1. Pca2₁ HfO₂ with Sc on 3.12% and Ta on 3.12% of the cation sites, 0 GPa, Hf₃₀ScTaO₆₄ quasirandom supercell, single configuration: r2SCAN+rVV10 (remark: not checked against measurements) mean optical permittivity 4.77
2. polar Pca2₁ phase of Hf₀.₅Zr₀.₅O₂ with 25 cat.% Ti, 0 GPa, Hf₁₂Zr₁₂Ti₈O₆₄ quasirandom supercell, single configuration: DFT-LDA (remark: not checked against measurements) mean optical permittivity 5.95
3. tetragonal (P42/nmc) ZrO2 with Ge on 6.25% of the cation sites, stress-free, one quasi-random Zr30Ge2O64 cell: DFT (PBEsol) (remark: not checked against measurements) mean optical permittivity 5.52
4. tetragonal P42/nmc Hf₀.₅Zr₀.₅O₂ with Ce substituting 12.5% of the cations, epitaxial constraint: polar phase (111), biaxial strain 0%, orientation of lowest energy for this phase, 1 SQS, Hf₁₄Zr₁₄Ce₄O₆₄: r2SCAN meta-GGA (remark: not checked against measurements; the tetragonal cell is distorted, and is tetragonal only on average) mean optical permittivity 5.18
5. polar orthorhombic (Pca2_1) HfO₂, La on 12.5% of cation sites, Ti on 6.25% of cation sites, compensating O vacancies on 3.12% of O sites, 0 GPa, Hf₂₆La₄Ti₂O₆₂ quasirandom supercell, single configuration: r2SCAN+rVV10 (remark: not checked against measurements; the polar phase is strongly distorted) mean optical permittivity 4.75
6. gadolinium and tantalum co-doped tetragonal-phase Hf₀.₅Zr₀.₅O₂ (P42/nmc), at 12.5% and 12.5% of cation sites, respectively, 0 GPa, Hf₁₂Zr₁₂Gd₄Ta₄O₆₄ quasirandom supercell, single configuration: DFT (PBEsol) (remark: not checked against measurements; the tetragonal cell is distorted, and is tetragonal only on average) mean optical permittivity 5.35
7. Pca2₁ ZrO₂ with 12.5% Sc on cation sites and 6.25% F on anion sites, 0 GPa, Zr₂₈Sc₄O₆₀F₄ quasirandom supercell, single configuration: DFT-LDA (remark: not checked against measurements) mean optical permittivity 5.29
8. P42/nmc tetragonal Hf₀.₅Zr₀.₅O₂:(Y,F), Y on 6.25% of cation sites, F on 3.12% of anion sites, 0 GPa, Hf₁₅Zr₁₅Y₂O₆₂F₂ quasirandom supercell, single configuration: r2SCAN meta-GGA (remark: not checked against measurements; the tetragonal cell is distorted, and is tetragonal only on average; the atoms moved further after the cell was relaxed, which leaves some stress) mean optical permittivity 4.77
9. Si-doped t-Hf₀.₅Zr₀.₅O₂ (P42/nmc) with 3.12% cation substitution and 1.56% of O sites vacant, the vacancies left uncompensated, 0 GPa, Zr₁₆Hf₁₅SiO₆₃ quasirandom supercell, single configuration: DFT (PBEsol) (remark: not checked against measurements) mean optical permittivity 5.55
10. HfO₂:La,Gd (P21/c monoclinic), La on 3.12% and Gd on 3.12% of cation sites, compensating vacancies on 1.56% of O sites, 0 GPa, Hf₃₀LaGdO₆₃ quasirandom supercell, single configuration: r2SCAN+rVV10 (remark: not checked against measurements) mean optical permittivity 4.56
11. P42/nmc tetragonal ZrO₂, Mg on 9.38% of cation sites, compensating O vacancies on 4.69% of O sites, 0 GPa, Zr₂₉Mg₃O₆₁ quasirandom supercell, single configuration: DFT (PBEsol) (remark: not checked against measurements) mean optical permittivity 5.34
12. monoclinic (P21/c) HfO2 with Zr on 75% of the cation sites, stress-free, one quasi-random Zr24Hf8O64 cell: r2SCAN+rVV10 (remark: not checked against measurements) mean optical permittivity 4.82
13. HfO₂:Ta,N (P21/c monoclinic) with 6.25% cation-site Ta and 3.12% anion-site N, 0 GPa, Hf₃₀Ta₂O₆₂N₂ quasirandom supercell, single configuration: DFT (PBEsol) (remark: not checked against measurements) mean optical permittivity 5.14
14. P42/nmc tetragonal ZrO₂, La on 12.5% of cation sites, compensating O vacancies on 3.12% of O sites, epitaxial constraint: polar phase (111), biaxial strain 0%, orientation of lowest energy for this phase, 1 SQS, Zr₂₈La₄O₆₂: r2SCAN meta-GGA (remark: not checked against measurements; the tetragonal cell is distorted, and is tetragonal only on average) mean optical permittivity 4.97
15. P42/nmc tetragonal HfO₂, Al on 12.5% of cation sites, compensating O vacancies on 3.12% of O sites, epitaxial constraint: polar phase (111), biaxial strain -2%, orientation of lowest energy for this phase, 1 SQS, Hf₂₈Al₄O₆₂: DFT (PBEsol) (remark: not checked against measurements; the tetragonal cell is distorted, and is tetragonal only on average) mean optical permittivity 4.86
16. tetragonal (P42/nmc) ZrO2 with Si on 6.25% of the cation sites, clamped to the polar phase's (111) plane at 0% biaxial strain, in its own lowest orientation, one quasi-random Zr30Si2O64 cell: r2SCAN meta-GGA (remark: not checked against measurements) mean optical permittivity 4.94